DFT results

Formula, Symmetry, Case, Method, Electron effective mass [electron masses], experimental value
PbCdSe2, P3m1, -, r²SCAN, 0.25, -
ZnO, "P3m1, No. 156", biaxially strained by +3.6% in the (0001) plane, r²SCAN, 0.18, "unstrained ZnO (wurtzite, P63mc): electron mass = 0.28 m_e (isotropic)"